Calculated properties

Calculations on K2Na2SiSe4 (Ibam) with r2SCAN+rVV10 yield a formation energy from the elements of -1.17 eV atom⁻¹.
Calculations on FeMnRbSe3 (C2221) with r2SCAN meta-GGA yield a formation energy from the elements of -0.93 eV atom⁻¹.
Calculations on NiPdS2 (Pmmm) with GGA-PBE yield a formation energy from the elements of -0.37 eV atom⁻¹.
Calculations on InLa3 (P63/mmc) with r2SCAN meta-GGA yield a formation energy from the elements of -0.39 eV atom⁻¹.
With GGA-PBE, we obtain for Au7IP10 (P-31m) a formation energy from the elements of -0.17 eV atom⁻¹.
With r2SCAN meta-GGA, we obtain for SrSc2O4 (strontium scandate) (Pnma) a formation energy from the elements of -3.65 eV atom⁻¹.
Calculations on BaSrPdO3 (Imm2) with r2SCAN meta-GGA yield a formation energy from the elements of -2.22 eV atom⁻¹.
With r2SCAN+rVV10, we obtain for BaCu2Se2 (I4/mmm) a formation energy from the elements of -1.04 eV atom⁻¹.
Calculations on Ga9Gd2Ir2Ru3 (I4/mmm) with r2SCAN meta-GGA yield a formation energy from the elements of -0.56 eV atom⁻¹.
With r2SCAN+rVV10, we obtain for TlHfO2F (Pnma) a formation energy from the elements of -3.03 eV atom⁻¹.
Calculations on GaLi2MoO4 (Cc) with r2SCAN+U yield a formation energy from the elements of -2.12 eV atom⁻¹.
Calculations on CrMnAs2 (P-3m1) with r2SCAN meta-GGA yield a formation energy from the elements of -0.43 eV atom⁻¹.